Calculated properties

Na2MnHfTe4 [P2/m] was studied in r2SCAN+rVV10 shifted to the HSE06 gap, where its principal refractive index at 589 nm (axis inclined 5° to c) equals 3.15, its RI at 589 nm (along b) equals 3.46 and its n (λ = 589 nm, E nearly ⊥ bc) equals 3.60.
AsP3 [Cm, monoclinic] was studied in r2SCAN+rVV10 shifted to the HSE06 gap, where its refractive index n at 589 nm for polarisation normal to (100) equals 2.99, its refractive index n_c at 589 nm equals 3.71 and its RI at 589 nm (along b) equals 3.72.
Within r2SCAN shifted to the HSE06 gap, CrOS6Y4 [Pmn21, orthorhombic] is found to have a n (E ∥ a, λ = 589 nm) of 2.59, a RI at 589 nm (along b) of 2.61 and a refractive index n_c at 589 nm of 2.69.
Within r2SCAN+rVV10 shifted to the HSE06 gap, C18H34MgN4O14 [P-1, triclinic] is found to have an index of refraction at 19° to the a-axis for a wavelength of 589 nm of 1.49, a principal refractive index at 589 nm (axis inclined 16° to c) of 1.68 and a refractive index for 589 nm light polarised at an angle of 11° to the b-axis of 1.80.
Within r2SCAN shifted to the HSE06 gap, Ba3CuO9Ta2 [C2/m, monoclinic] is found to have a principal refractive index at 589 nm (axis inclined 30° to c) of 2.02, a RI at 589 nm (along b) of 2.03 and an index of refraction at 33° to the a-axis for a wavelength of 589 nm of 2.06.
Nd2S3 [Pnma] was studied in r2SCAN shifted to the HSE06 gap, where its n (E ∥ a, λ = 589 nm) equals 2.85, its RI at 589 nm (along b) equals 2.87 and its refractive index n_c at 589 nm equals 2.89.
Within r2SCAN shifted to the HSE06 gap, ClLuO3Ra2 [P4/nmm, tetragonal] is found to have an ordinary refractive index at 589 nm of 1.92 and a refractive index n_c at 589 nm of 1.94.
CuNiO7P2 [P-1, triclinic] was studied in r2SCAN+U shifted to the HSE06 gap, where its principal refractive index at 589 nm (axis inclined 32° to c) equals 1.68, its RI (λ = 589 nm, close to the ac-plane normal) equals 1.81 and its index of refraction at 31° to the a-axis for a wavelength of 589 nm equals 1.83.
CuMgMn4O8 [P1, triclinic] was studied in r2SCAN+U shifted to the HSE06 gap, where its refractive index for 589 nm light polarised at an angle of 9° to the b-axis equals 2.46, its n (λ = 589 nm, E nearly ⊥ bc) equals 2.50 and its principal refractive index at 589 nm (axis inclined 38° to c) equals 2.59.
Br2F4KSb [P42/m, tetragonal] was studied in r2SCAN shifted to the HSE06 gap, where its ordinary refractive index at 589 nm equals 1.59 and its refractive index n_c at 589 nm equals 1.49.
BaBr4Mn [I41/amd, tetragonal] was studied in r2SCAN+U+rVV10 shifted to the HSE06 gap, where its ordinary refractive index at 589 nm equals 1.75 and its refractive index n_c at 589 nm equals 1.80.
Within r2SCAN shifted to the HSE06 gap, arsenopyrite-type FeSSb is found to have a RI at 589 nm (along b) of 4.83, a refractive index at 589 nm nearly normal to the ab plane of 5.13 and an index of refraction at 6° to the a-axis for a wavelength of 589 nm of 5.32.
Within r2SCAN shifted to the HSE06 gap, F12ORb2Zr3 [R-3m, rhombohedral] is found to have an ordinary refractive index at 589 nm of 1.59 and a refractive index n_c at 589 nm of 1.60.
CsF8H2Pa [P-3, trigonal] was studied in r2SCAN shifted to the HSE06 gap+SOC, where its ordinary refractive index at 589 nm equals 1.45 and its refractive index n_c at 589 nm equals 1.48.
Within r2SCAN+rVV10 shifted to the HSE06 gap, ScPaTe4 [C2/m] is found to have a n (λ = 589 nm, E nearly ⊥ bc) of 3.41, a RI at 589 nm (along b) of 4.21 and a principal refractive index at 589 nm (axis inclined 3° to c) of 4.36.
Within r2SCAN+rVV10 shifted to the HSE06 gap, C14H12O2 [P-1, triclinic] is found to have a principal refractive index at 589 nm (axis inclined 47° to c) of 1.63, an index of refraction at 44° to the a-axis for a wavelength of 589 nm of 1.91 and a principal refractive index at 589 nm (axis inclined 52° to c) of 1.99.
Within r2SCAN+U shifted to the HSE06 gap, Li2Mn3GaO8 [C2/m] is found to have an index of refraction at 14° to the a-axis for a wavelength of 589 nm of 2.17, a principal refractive index at 589 nm (axis inclined 47° to c) of 2.27 and a RI at 589 nm (along b) of 2.35.
BiNa3Sb2Sr3 [P-62m, hexagonal] was studied in r2SCAN+rVV10 shifted to the HSE06 gap, where its ordinary refractive index at 589 nm equals 3.91 and its refractive index n_c at 589 nm equals 3.72.
Within r2SCAN shifted to the HSE06 gap, AuRhSe2 [R-3m] is found to have an ordinary refractive index at 589 nm of 4.29 and a refractive index n_c at 589 nm of 4.91.
Na3Co(NO2)6 [R-3] was studied in r2SCAN+U shifted to the HSE06 gap, where its ordinary refractive index at 589 nm equals 1.78 and its refractive index n_c at 589 nm equals 2.06. As measured, Na3Co(NO2)6 (phase not stated) has a refractive index of 1.787.
Within r2SCAN+rVV10 shifted to the HSE06 gap, Rb7O2BrCl2 [Imm2] is found to have a n (E ∥ a, λ = 589 nm) of 1.73, a RI at 589 nm (along b) of 1.70 and a refractive index n_c at 589 nm of 1.70.
CaO10P2Zn2 [Pbcn, orthorhombic] was studied in r2SCAN shifted to the HSE06 gap, where its n (E ∥ a, λ = 589 nm) equals 1.60, its RI at 589 nm (along b) equals 1.61 and its refractive index n_c at 589 nm equals 1.59.
F6PdRh [P21/c, monoclinic] was studied in r2SCAN shifted to the HSE06 gap, where its index of refraction at 4° to the a-axis for a wavelength of 589 nm equals 3.07, its refractive index at 589 nm nearly normal to the ab plane equals 2.51 and its RI at 589 nm (along b) equals 4.17.
Within r2SCAN shifted to the HSE06 gap+SOC, Br2CO3Pb2 [P4/mbm, tetragonal] is found to have an ordinary refractive index at 589 nm of 2.40 and a refractive index n_c at 589 nm of 2.33.
BrCsGeI2 [Cm, monoclinic] was studied in r2SCAN+rVV10 shifted to the HSE06 gap, where its refractive index n_c at 589 nm equals 2.42, its refractive index n at 589 nm for polarisation normal to (100) equals 3.29 and its RI at 589 nm (along b) equals 3.38.
NdS2 [P21/c, monoclinic] was studied in r2SCAN shifted to the HSE06 gap, where its index of refraction at 3° to the a-axis for a wavelength of 589 nm equals 2.81, its RI at 589 nm (along b) equals 3.06 and its refractive index at 589 nm nearly normal to the ab plane equals 3.33.
Ca9Co4O24Y3 [P1, triclinic] was studied in r2SCAN+U shifted to the HSE06 gap, where its principal refractive index at 589 nm (axis inclined 29° to c) equals 2.93, its refractive index for 589 nm light polarised at an angle of 21° to the b-axis equals 2.88 and its index of refraction at 35° to the a-axis for a wavelength of 589 nm equals 2.91.
C26H32N4O8Zn [P-1] was studied in r2SCAN+rVV10 shifted to the HSE06 gap, where its principal refractive index at 589 nm (axis inclined 51° to c) equals 1.54, its refractive index for 589 nm light polarised at an angle of 28° to the b-axis equals 1.82 and its index of refraction at 28° to the a-axis for a wavelength of 589 nm equals 1.86.
Within r2SCAN+rVV10 shifted to the HSE06 gap, K3NaAg2Sb2 [Pm] is found to have a principal refractive index at 589 nm (axis inclined 35° to c) of 2.98, an index of refraction at 47° to the a-axis for a wavelength of 589 nm of 4.28 and a RI at 589 nm (along b) of 4.57.
monetite (CaHO4P) [P1, triclinic] was studied in r2SCAN shifted to the HSE06 gap, where its principal refractive index at 589 nm (axis inclined 45° to c) equals 1.62, its principal refractive index at 589 nm (axis inclined 46° to c) equals 1.64 and its index of refraction at 44° to the a-axis for a wavelength of 589 nm equals 1.65.
Within r2SCAN+U shifted to the HSE06 gap, Ca2AlMoO5 [Cc] is found to have a n (λ = 589 nm, E nearly ⊥ bc) of 1.96, a principal refractive index at 589 nm (axis inclined 5° to c) of 2.06 and a RI at 589 nm (along b) of 2.07.
ILiO6Pb2 [C2/m, monoclinic] was studied in r2SCAN shifted to the HSE06 gap+SOC, where its principal refractive index at 589 nm (axis inclined 59° to c) equals 2.31, its RI at 589 nm (along b) equals 2.31 and its index of refraction at 23° to the a-axis for a wavelength of 589 nm equals 2.32.